Computed values

* Fe2NiNO in I4mm, -0.8% biaxial strain in the (100) plane: SevenNet-0 (machine-learned potential) energy relative to the unstrained cell 2.462 meV/atom, mean in-plane stress, positive in tension -5.107 GPa
* tetraindium triselenide (In4Se3) in Pnnm, (001) plane strained biaxially by +1.2%: GGA-PBEsol energy relative to the unstrained cell 1.214 meV/atom, mean in-plane stress, positive in tension 0.587 GPa
* Bi2SbTe3 in P3m1, (0001) plane strained biaxially by -1%: PBE+D3(BJ) energy relative to the unstrained cell 1.367 meV/atom, mean in-plane stress, positive in tension -0.675 GPa
* phenacite-type trigermanium tetranitride, +2% [0001] uniaxial strain, lateral dimensions fixed: PET-MAD-S 1.6 (machine-learned potential) energy relative to the unstrained cell 5.824 meV/atom, uniaxial stress, positive in tension 7.555 GPa
* Mn3PtN in P-4m2, (001) plane strained biaxially by -1.2%: PET-OMat-S (machine-learned potential) (remark: doubtful) energy relative to the unstrained cell 2.592 meV/atom, mean in-plane stress, positive in tension -2.517 GPa
* PbZr3O4F6 in Fm-3m, (001) plane strained biaxially by +1.5%: GGA-PBEsol energy relative to the unstrained cell 3.415 meV/atom, mean in-plane stress, positive in tension 3.419 GPa
* MgCdF4 in Cmmm, (001) plane strained biaxially by +1%: GGA-PBEsol energy relative to the unstrained cell 0.820 meV/atom, mean in-plane stress, positive in tension 1.366 GPa
* GeSi3O8 in P-4, (001) plane strained biaxially by +1.5%: rigid-ion Morse (force field) (remark: doubtful) energy relative to the unstrained cell 2.905 meV/atom, mean in-plane stress, positive in tension 1.722 GPa
* CdZn7S8 in P3m1, strained +1.8% in shear between [0001] and [1-100]: r2SCAN meta-GGA energy relative to the unstrained cell 0.543 meV/atom, shear stress 0.478 GPa
* Heusler Ni2MnSn in Fm-3m, (111) plane strained biaxially by +1.6%: MACE-MPA-0 (machine-learned potential) energy relative to the unstrained cell 6.510 meV/atom, mean in-plane stress, positive in tension 4.543 GPa
* Na4BrCl3 in Pm-3m, +1.5% biaxial strain in the (001) plane: GGA-PBE energy relative to the unstrained cell 1.113 meV/atom, mean in-plane stress, positive in tension 0.689 GPa
* cubic caesium lead fluoride, ε_[001] = -1.5%, uniaxial: PET-MAD-S 1.6 (machine-learned potential) energy relative to the unstrained cell 1.508 meV/atom, uniaxial stress, positive in tension -1.474 GPa
* Ag2ZnSnS4 in I-42m, +0.8% biaxial strain in the (100) plane: PET-OMAD-S (machine-learned potential) energy relative to the unstrained cell 0.491 meV/atom, mean in-plane stress, positive in tension 0.431 GPa
* molybdenum(IV) selenide (MoSe2), two-dimensional (2D) nanosheet, +2% in-plane biaxial strain: DFT-LDA energy relative to the unstrained cell 10.77 meV/atom, mean in-plane stress, positive in tension 2.784 N/m
* Ba2SnTiO6 in P4/mmm, (001) plane strained biaxially by -1%: rigid-ion Morse (force field) energy relative to the unstrained cell 2.210 meV/atom, mean in-plane stress, positive in tension -2.679 GPa
* Co3NiSi4 in R3, +3% [1-100] uniaxial strain, lateral dimensions fixed: SevenNet-0 (machine-learned potential) energy relative to the unstrained cell 8.593 meV/atom, uniaxial stress, positive in tension 7.992 GPa